Simulation summary

## MnFeAl2 in #119, Ge_Al center (site 2 of 2), 1 of 18 replaced
PET-OMat-S (machine-learned potential) results
substitution energy: 0.4 eV

## Ti3C2Si in P63/mmc, Ge substituting for C, 1 in 16
LDA results
remark: doubtful: it includes the strain energy of another functional's geometry
substitution energy: 3.9 eV